{"compound": "orthorhombic YGaAl₃N₅", "space_group": "Imm2, orthorhombic", "system": "+0.5% biaxial strain in the (100) plane", "method": "PBEsol", "energy relative to the unstrained cell [meV/atom]": 0.680, "mean in-plane stress, positive in tension [GPa]": 1.819}
{"compound": "fcc elemental silver", "system": "+1.6% uniaxial strain along [111], other dimensions held", "method": "EAM (force field)", "energy relative to the unstrained cell [meV/atom]": 2.341, "uniaxial stress, positive in tension [GPa]": 2.678}